DFT results

| Compound | Space group | Method | Remark | Excess enthalpy over a mechanical mixture of P63mc MgSe and P63mc BeSe [meV/atom] |
|---|---|---|---|---|
| MgBeSe2 | Pmc21 | mBEEF | doubtful: it includes the strain energy of another functional's geometry | 59.87 |